With rev-vdW-DF2, we obtain for interstitial P in the subsurface of Si-terminated Mo$_3$Si(110) (1.5 × 10¹⁴ P atoms/cm², most stable position down to a depth of 2.15 Å) (remark: a host atom moved far off its site; metastable, as a structure with a displaced host atom lies lower) a height of P above the clean surface's top atoms of -0.71 Å, a distance from P to the nearest Mo of 2.24 Å, a distance from P to the nearest Si of 2.28 Å and a Bader charge of P of -0.93 e.